Calculated properties

Calculations on fluorite-type NiSi₂ with DFT (PBE) (remark: without LO-TO splitting) yield a highest Γ-point phonon frequency of 312 1/cm. Calculations on ordered Co₂Ge₀.₅Si₀.₅ (Pmn2₁) with DFT (PBEsol) yield a density of 8.754 g/cc, an avg. NN distance rNN of 2.307 Å, a lattice parameter a of 3.709 Å, a lattice constant b of 4.883 Å, a c of 7.048 Å and a ⟨dNN⟩ (Co site, 13-fold coordination) of 2.519 Å.